Task: estimate the PBEsol on HSE06 geometries result for N on O's site next to Si on Zr's site in monoclinic ZrO2 (P21/c) (charge 0, spin 1/2, on the O site with 4 Zr at a mean 2.21 Å, about C1 symmetry, nucleus: Zr with 6 O at 2.00 to 2.27 Å and 1 N at 2.86 Å, 2.86 Å from the atom with the most spin) (remark: this charge is never the stable one; the isotropic part is numerically unsure by about 3 MHz; the isotropic part lacks core polarization).
Answer: ⁹¹Zr isotropic hyperfine coupling constant -0.74 MHz